SOGGA gives AuNi$_{2}$InSn$_{4}$ (P$\bar{3}$m1, #164) (remark: doubtful: it includes the strain energy of another functional's geometry) an energy of formation of -0.2 eV per atom. DFT (PBEsol) gives Ta$_{4}$VC$_{4}$ (I4/m, #87) an energy of formation of -0.7 eV per atom. r2SCAN meta-GGA gives CrAg$_{3}$Te$_{4}$ (Imm2, #44) an energy of formation of -0.1 eV per atom. AM05 gives Cu$_{2}$In (I4/mmm, #139) an energy of formation of 0.1 eV per atom. In the lab, Cu2In (η, P63/mmc) shows a formation enthalpy of -24 kJ/mol, or -0.0829 eV/atom. DFT-LDA gives Fe$_{5}$Ir (Amm2, #38) (remark: doubtful: it includes the strain energy of another functional's geometry) an energy of formation of -0.1 eV per atom. HSE06 hybrid DFT gives zirconium monosulfide (P4/nmm, #129) an energy of formation of -1.6 eV per atom. TM gives YTiVIr$_{2}$ (I$\bar{4}$m2, #119) an energy of formation of -0.6 eV per atom. r2SCAN meta-GGA predicts that Fe$_{14}$MnCo (I4/mmm, #139) (remark: doubtful: it includes the strain energy of another functional's geometry) has an energy of formation of 0.1 eV per atom. MS2 predicts that ordered Mg$_{0.5}$Zn$_{0.5}$S$_{0.25}$Se$_{0.5}$Te$_{0.25}$ (Amm2, #38) (remark: doubtful: it includes the strain energy of another functional's geometry) has an energy of formation of -0.9 eV per atom. optB88-vdW predicts that In4Al2P3As3 (P3m1) (remark: doubtful: it includes the strain energy of another functional's geometry) has an energy of formation of -0.3 eV per atom. OFR2 gives V$_{3}$TeSe (Cmcm, #63) (remark: doubtful: it includes the strain energy of another functional's geometry) an energy of formation of -0.4 eV per atom. AM05 gives AgRu (R$\bar{3}$m, #166) an energy of formation of 0.6 eV per atom. RPA@r2SCAN predicts that stannous telluride (I4/mmm, #139) has an energy of formation of -0.2 eV per atom. In the lab, SnTe (Fm-3m) shows a formation enthalpy of -15.04 kcal/mol. DFT (PBEsol) gives Sr3CoZnO6 (R-3c) (spins ferromagnetic) an energy of formation of -2.2 eV per atom. r2SCAN meta-GGA gives SrPd$_{2}$In (P6$_{3}$/mmc, #194) an energy of formation of -0.7 eV per atom. DFT (PBEsol) predicts that MnPt$_{5}$ (Amm2, #38) has an energy of formation of -0.1 eV per atom. HSE06 hybrid DFT gives In$_{6}$AlP$_{3}$As$_{4}$ (R3m, #160) (remark: doubtful: it includes the strain energy of another functional's geometry) an energy of formation of -0.1 eV per atom. SevenNet-0 (machine-learned potential) predicts that AgGaSO (P1, #1) (P1-type order, 60% pairs of dissimilar atoms) (remark: doubtful: a label or description may not fit the structure that was computed) has an energy of formation of -0.8 eV per atom. r2SCAN meta-GGA predicts that Y2InC (P63/mmc) has an energy of formation of -0.6 eV per atom. HSE06 hybrid DFT gives BaCuPTe4 (I-4) an energy of formation of -0.5 eV per atom. PET-OMat-S (machine-learned potential) predicts that Ti$_{3}$VC$_{2}$P$_{2}$ (P$\bar{6}$m2, #187) (P$\bar{6}$m2-type order, 20% pairs of dissimilar atoms) has an energy of formation of -1.0 eV per atom. SCAN predicts that Y$_{4}$AuZn (P4/mmm, #123) has an energy of formation of -0.5 eV per atom. r2SCAN+D3(BJ) predicts that SbAs3Se6 (P21/m) has an energy of formation of -0.1 eV per atom. DFT (PBEsol) gives IrPd$_{2}$AgO$_{6}$ (R3, #146) an energy of formation of -0.4 eV per atom. r2SCAN meta-GGA predicts that ordered Hg$_{0.5}$Zn$_{0.5}$S$_{0.25}$Te$_{0.75}$ (R3m, #160) has an energy of formation of -0.3 eV per atom. r2SCAN meta-GGA gives ordered Mg$_{0.25}$Cd$_{0.25}$Hg$_{0.5}$Se (I$\bar{4}$2m, #121) an energy of formation of -0.7 eV per atom. SevenNet-0 (machine-learned potential) predicts that Ti3Au5 (P4/mmm) has an energy of formation of -0.4 eV per atom. DFT (PBEsol) gives Sc$_{2}$Zn (I4/mmm, #139) an energy of formation of -0.2 eV per atom. HSE06 hybrid DFT gives Ti$_{6}$Al$_{2}$PN (C2/m, #12) an energy of formation of -0.9 eV per atom. DFT-LDA gives CrRu$_{2}$Rh$_{6}$ (C2/m, #12) (remark: doubtful: it includes the strain energy of another functional's geometry) an energy of formation of 0.0 eV per atom. OFR2 predicts that Sb2AgTe4 (P3m1) (remark: doubtful: it includes the strain energy of another functional's geometry) has an energy of formation of 0.1 eV per atom. DFT (PBEsol) predicts that ordered Nb$_{3}$Al$_{0.5}$Ga$_{0.5}$ (P$\bar{4}$m2, #115) has an energy of formation of -0.2 eV per atom.